Computed values

10-cation-layer free-standing (110) slab of NaCl-type MgO (Fm-3m), (2×2) surface cell of 50 Å², 7 H2O adsorbed per side
functional: LDA on r²SCAN+rVV10 geometries
remark: not checked against measurements
energy relative to the bulk rock salt (Fm-3m) phase and free H2O at 0 K: -279.6 meV per cation